Task: estimate the r2SCAN meta-GGA result for rhombohedral GaGePb (space group R-3m).
Answer: E_form 0.20 eV/atom

Task: estimate the r2SCAN meta-GGA result for MgCaO2 (space group R-3m) (-1.6% biaxial strain in the (0001) plane).
Answer: ΔE vs. the undeformed cell 5.690 meV/atom and mean in-plane stress σ∥ (positive = tensile) -5.088 GPa